compound & system & functional & remark & result \\
\hline
Si on N's site with added H near the interface of Si3N4 on the polar faces of GaN & Si$_{3}$N$_{4}$/GaN interface 1, gallium-polar (0001) orientation of the GaN, 3.9 Å into the GaN & HISS & one site in one model; includes a wider rearrangement of the stack; its depth differs with its charge; the same calculation in HSE06 missed its lab check & Fermi level position above the GaN VBM where the stable charge state changes between +4 and +3 1.96 eV; Fermi level position above the GaN VBM where the stable charge state changes between +3 and +2 1.97 eV; Fermi level position above the GaN VBM where the stable charge state changes between +2 and +1 2.76 eV; Fermi level position above the GaN VBM where the stable charge state changes between +1 and 0 2.96 eV \\
V_Al near the interface of coherently strained Al$_{0.5}$Ga$_{0.5}$N on GaN(0001) & Al$_{0.5}$Ga$_{0.5}$N side of interface 2, which is the N-polar (000$\bar{1}$) face of GaN, 6.0 Å in, 4 N nearest neighbours & hybrid DFT (HSE06) & one site in one model; a metastable level; a broken-symmetry spin state; this method missed its lab check & Fermi level position above the GaN VBM where the stable charge state changes between +1 and 0 0.51 eV; conduction band minimum of GaN minus the (+1/0) charge transition level 2.70 eV; Fermi level position above the Al$_{0.5}$Ga$_{0.5}$N VBM where the stable charge state changes between +1 and 0 0.97 eV; conduction band minimum of Al$_{0.5}$Ga$_{0.5}$N minus the (+1/0) charge transition level 3.17 eV \\
C on Ga's site with added H near the interface of Al2O3 on GaN(0001) & Al$_{2}$O$_{3}$/GaN interface 1, gallium-polar (0001) orientation of the GaN, 3.3 Å into the GaN & hybrid DFT (HSE06) & one site in one model; a metastable level; the passivant doesn't stay bonded at the defect; includes a wider rearrangement of the stack; involves a charge at which the stack's own anions bond to each other; this method missed its lab check & Fermi level position above the GaN VBM where the stable charge state changes between +4 and +3 1.68 eV \\
Ga-vacancy defect near the interface of a pseudomorphically strained Al$_{0.25}$Ga$_{0.75}$N epilayer on GaN(0001) & Al$_{0.25}$Ga$_{0.75}$N side of interface 2, which is the N-polar (000$\bar{1}$) face of GaN, 1.0 Å in, 4 N nearest neighbours & hybrid DFT (HSE06) & one site in one model; a metastable level; the defect moves or rebonds away from this site; not converged with the cell's size; this method missed its lab check & Fermi level position above the GaN VBM where the stable charge state changes between +3 and +2 1.01 eV; conduction band minimum of GaN minus the (+3/+2) charge transition level 2.20 eV; Fermi level position above the Al$_{0.25}$Ga$_{0.75}$N VBM where the stable charge state changes between +3 and +2 1.23 eV; conduction band minimum of Al$_{0.25}$Ga$_{0.75}$N minus the (+3/+2) charge transition level 2.49 eV \\
N_O substitutional defect near the SiO$_{2}$/GaN interface, polar-face model & amorphous SiO$_{2}$ on GaN(000$\bar{1}$) (N face), interface no. 2, 6.0 Å from the interface into the SiO$_{2}$, site with 2 Si nearest neighbours & hybrid DFT (HSE06) & one site in one model; a metastable level; this method missed its lab check & Fermi level position above the GaN VBM where the stable charge state changes between +1 and 0 0.44 eV; conduction band minimum of GaN minus the (+1/0) charge transition level 2.77 eV; (+1/0) charge transition level above the a-SiO$_{2}$ VBM 1.47 eV; thermodynamic transition level (+1/0), energy below the conduction band minimum of amorphous SiO$_{2}$ 6.01 eV \\
nitrogen dangling bond with three Ga neighbours plus an added F atom, near the interface of a HfO$_{2}$ on GaN(0001) stack & HfO$_{2}$/GaN interface 2, nitrogen-polar (000$\bar{1}$) orientation of the GaN, 1.2 Å into the GaN & HISS & one site in one model; a lower structure may be missing; the passivant also bonds to other atoms; the passivant doesn't stay bonded at the defect; the defect moves or rebonds away from this site; the same calculation in HSE06 missed its lab check & Fermi level position above the GaN VBM where the stable charge state changes between 0 and -1 0.49 eV \\
near-interface O interstitial at Al$_{2}$SiO$_{5}$ on GaN(0001) & d = 4.6 Å into a-Al$_{2}$SiO$_{5}$ from interface 2 (GaN N face (000$\bar{1}$) / Al$_{2}$SiO$_{5}$), 2×Al + 1×O in the 0 state, 2×Al in the -2 state & DFT (r2SCAN) & one site in one model; a metastable level in HSE06; its depth differs with its charge; the same calculation in HSE06 missed its lab check & Fermi level position above the GaN VBM where the stable charge state changes between 0 and -1 0.69 eV \\